First-principles data

At the evGW@r²SCAN level, monoclinic MgZn5SSe5 in Cm, no. 8 shows a calculated Eg of 2.63 eV.
According to DFT (r2SCAN), rhombohedral intermetallic PdNiSn4 in R-3m, no. 166 has a lowest zone-center optical phonon frequency (negative if imaginary) of 62.61 cm⁻¹.
According to PET-OMat-S (machine-learned potential), orthorhombic LaGeN2F in Cmcm, no. 63 (-2.4% [100] uniaxial strain, lateral dimensions fixed) (remark: without LO-TO splitting) has a highest-frequency Γ mode without LO–TO splitting of 927 cm⁻¹.
According to DFT (r2SCAN), Zn6TiO8 in Fm-3m has a static dielectric constant ε0 of 25.6.
According to hybrid DFT (HSE06), orthorhombic titanium telluride (Ti5Te) in Cmmm, no. 65 (under 4 GPa) has an average volume per atom of 17.0 Å³ per atom.
According to MS2, VRu2 in Immm (+1.6% biaxial strain in the (100) plane) has a near-Fermi-level density of states (DOS, window half-width ≈ 0.2 eV) of 1.283 states/eV per atom and an average electron speed at the Fermi level of 3.310 10⁵ m/s.
According to DFT (r2SCAN), tetragonal cadmium scandium selenide (CdSc2Se4) in P-42m, no. 111 (lattice fixed to that of CdGa2Se4) has a calculated smallest direct gap of 2.192 eV.
According to TPSS, cubic Li3SO4F in P-43m, no. 215 (remark: doubtful) has a hole conductivity effective mass (directional harmonic mean) of 5.110 mₑ.
At the DFT-PBEsol level, tetragonal intermetallic RhPd2Sn in P4/mmm, no. 123 shows an incompressibility of 196 GPa.
At the DFT-PBEsol level, tetragonal intermetallic NiAu3 in I4/mmm, no. 139 shows an electrical resistivity at 300 K of 2.7 μΩ-cm.
According to hybrid DFT (HSE06), triclinic Bi3SbSi2O10 in P1, no. 1 has a calculated Eg of 3.78 eV.
At the DFT (r2SCAN) level, CsSrCO3F in P-6m2 (+1.5% biaxial strain in the (11-20) plane) shows a calculated Eg of 4.82 eV.
At the MACE-MPA-0+D3(BJ) (machine-learned potential) level, monoclinic lead chloride (PbCl4) in C2/c, no. 15 (under 3 GPa) (remark: without LO-TO splitting) shows a highest-frequency Γ mode without LO–TO splitting of 318 cm⁻¹.
At the hybrid DFT (HSE06) level, triclinic lanthanum yttrium silver telluride (La3YAg4Te8) in P1, no. 1 shows a mean nearest-neighbour (NN) distance of lanthanum for a coordination number of 9 of 3.401 angstrom.
According to PET-MAD-S 1.6 (machine-learned potential), In2Ge2ScGaS6 in C2 has an E_form of -0.73 eV per atom.
According to evGW@r²SCAN, SrCaO2 in R-3m has a calculated Eg of 6.33 eV.
At the DFT-PBEsol level, tetragonal Pt2SSe in P-4m2, no. 115 shows a lowest zone-center optical phonon frequency (negative if imaginary) of 97.65 cm⁻¹.
At the DFT-PBEsol level, hexagonal SrZnOS in P63mc, no. 186 shows a Debye temperature from elastic constants of 336.7 K.
According to Stillinger-Weber (force field), Cd3HgZn2TeSe5 in Cm has a speed of sound (shear waves, polycrystal) of 2.155 km/s and a Debye temperature from elastic constants of 238.4 K.
According to DFT (r2SCAN), Mn2FeAl in P4/mmm (remark: doubtful: it relaxed to a cell whose proportions differ from the given one's by over 8%) has an E_form of -0.15 eV per atom.
According to PET-OMAD-S (machine-learned potential), tetragonal GeSi2 in I-4m2, no. 119 (+1.2% uniaxial deformation along [001]) has a strain energy Es of 0.851 meV atom⁻¹ and a uniaxial stress (tension positive) of 1.111 GPa.
At the SG4 level, triclinic ZnAl2SeTe3 in P1, no. 1 shows an average volume per atom of 28.1 Å³ per atom.
According to HISS, cubic iron ruthenium rhodium germanide (FeRuRhGe) in F-43m, no. 216 has a lowest zone-center optical phonon frequency (negative if imaginary) of 204.9 cm⁻¹.
According to optB88-vdW, monoclinic Zn2Cd2Se3Te in Pm, no. 6 has an average volume per atom of 27.9 Å³ per atom.